compound  symmetry  system  theory  remark  result
alpha-gallium nitride  -  Mn incorporated on the Ga sublattice adjacent to a native N interstitial, charge +1, spin 2, about Cs symmetry, nucleus: Ga with 4 N at 1.93 to 1.96 Å, 3.22 Å from the atom with the most spin, mean of 2 alike  PBEsol on HSE06 geometries  a state with opposed spins is lower; not HSE06's ground state  quadrupole coupling eQVzz/h of ⁶⁹Ga -6.27 MHz; net spin on the atom (in its Voronoi cell) 0.013 electrons
beta-silicon carbide  -  Ga incorporated on the Si sublattice, 3C polytype, charge 0, spin 1/2, about C3v symmetry, nucleus: Ga with 4 C at 1.98 to 2.11 Å, part of the defect, 2.11 Å from the atom with the most spin  PBEsol on HSE06 geometries  -  quadrupole coupling eQVzz/h of ⁶⁹Ga 33.6 MHz; net spin on the atom (in its Voronoi cell) 0.027 electrons
monoclinic gallium oxide  -  In incorporated on the Ga sublattice adjacent to Mg incorporated on the Ga sublattice, charge 0, spin 1/2, on the Ga site with 6 O at a mean 2.00 Å and the Ga site with 6 O at a mean 2.00 Å, about C1 symmetry, nucleus: Ga with 6 O at 1.93 to 2.09 Å, 2.09 Å from the atom with the most spin  DD-PBE0 on HSE06 geometries  -  quadrupole coupling eQVzz/h of ⁶⁹Ga 20.4 MHz; net spin on the atom (in its Voronoi cell) -0.006 electrons
wurtzite AlN  P63mc  Ga on Al's site next to a vacancy of Al, charge -1, spin 1, about C1 symmetry, nucleus: Ga with 4 N at 1.91 to 1.95 Å, part of the defect, 3.78 Å from the atom with the most spin  PBEsol on HSE06 geometries  -  quadrupole coupling eQVzz/h of ⁶⁹Ga -10.8 MHz; net spin on the atom (in its Voronoi cell) 0.000 electrons
HfZrO4  Pc  Ga on Hf's site next to a vacancy of O, polar orthorhombic phase, Hf and Zr in alternate (001) planes, charge +2, spin 1/2, on the O site with 2 Hf and 1 Zr at a mean 2.11 Å, about C1 symmetry, nucleus: Ga with 5 O at 1.88 to 2.12 Å, part of the defect, 2.01 Å from the atom with the most spin  DD-PBE0 on HSE06 geometries  the sign means little, as η is near 1  quadrupole coupling eQVzz/h of ⁶⁹Ga 18.6 MHz
rutile GeO2  P42/mnm  Ga on Ge's site next to Si on Ge's site, charge +1, spin 1, about Cs symmetry, nucleus: Ga with 6 O at 1.87 to 2.10 Å, part of the defect, 2.1 Å from the atom with the most spin  r²SCAN on HSE06 geometries  -  quadrupole coupling eQVzz/h of ⁶⁹Ga 23.0 MHz; net spin on the atom (in its Voronoi cell) -0.011 electrons